Crystal & Space group & System & Method & Calculated occupied-unoccupied gap [eV] & Total spin moment m$_{s}$ of the cell [Bohr magnetons] & Maximum atom-resolved spin moment [Bohr magnetons] \\
\hline
orthorhombic CsKAs$_{2}$P & Fmmm & S$_\text{As}$ center, 1/12 substitution & r2SCAN0 & 1.320 & 1 & 0.142 \\